DFT results

Al3IrTa2 (P63/mmc) by SevenNet-l3i5 (machine-learned potential) (remark: without LO-TO splitting) => highest Γ-point phonon frequency 596 cm-1